Simulation summary

At the LAK on r2SCAN geometries level, an O atom (neighbours Ga at 1.83 Å (which has 3 O), In at 2.05 Å (4 O), In at 2.15 Å (6 O); 3.7 Å from the defect) at an O vacancy holding one H (charge 0; as H on metal; the missing O was bonded to 2 In and 1 Ga; nearest metals In at 2.0 Å, In at 2.1 Å, Ga at 2.2 Å, Ga at 3.4 Å and In at 3.5 Å) in a-InGaZnO4 cooled at a rate of 270 × 10¹² K/s (remark: not checked against measurements; a learned potential made the glass; the structure isn't a minimum in HSE06; this form is never the stable one in HSE06) shows a ¹⁷O isotropic hyperfine coupling constant of -51.5 MHz, a smallest-magnitude principal value of the ¹⁷O hyperfine tensor of -36.6 MHz, an intermediate-magnitude ¹⁷O A-tensor principal component of -37.0 MHz and a ¹⁷O hyperfine tensor eigenvalue of greatest magnitude of -80.9 MHz.
At the LAK on r2SCAN geometries level, an O atom (neighbours Ga at 1.84 Å (which has 4 O), Ga at 1.91 Å (3 O), Zn at 1.98 Å (4 O); 2.77 Å from the defect) at an O vacancy holding one H (charge 0; as H on metal; the missing O was bonded to 2 Ga and 1 Zn; nearest metals Ga at 1.8 Å, Ga at 1.8 Å, Zn at 2.2 Å, Ga at 3.0 Å and Zn at 3.1 Å) in a-GaZnO (Ga:Zn = 2:1) (remark: not checked against measurements; a learned potential made the glass; this form is never the stable one in HSE06) shows a ¹⁷O isotropic hyperfine coupling constant of -77.0 MHz, a smallest-magnitude principal value of the ¹⁷O hyperfine tensor of -66.5 MHz, an intermediate-magnitude ¹⁷O A-tensor principal component of -66.6 MHz and a ¹⁷O hyperfine tensor eigenvalue of greatest magnitude of -97.9 MHz.
According to r2SCAN, an O atom (neighbours Ga at 1.87 Å (which has 4 O), Zn at 1.94 Å (3 O), Zn at 2.11 Å (4 O), In at 2.26 Å (5 O); 2.51 Å from the defect) at an O vacancy with one H 2.1 Å away (charge 0; as H on metal; the missing O was bonded to 1 In, 1 Ga and 2 Zn; the metals nearest to the vacant site are Zn at 1.6 Å, Zn at 1.9 Å, In at 2.2 Å, Ga at 3.0 Å and Ga at 3.5 Å) in amorphous 1:1:2 indium-gallium-zinc oxide (remark: not checked against measurements; a learned potential made the glass; it may ionize in a larger cell; this form is never the stable one in HSE06) has a ¹⁷O isotropic hyperfine coupling constant of -27.4 MHz, a smallest-magnitude principal value of the ¹⁷O hyperfine tensor of -22.3 MHz, an intermediate-magnitude ¹⁷O A-tensor principal component of -22.3 MHz and a ¹⁷O hyperfine tensor eigenvalue of greatest magnitude of -37.5 MHz.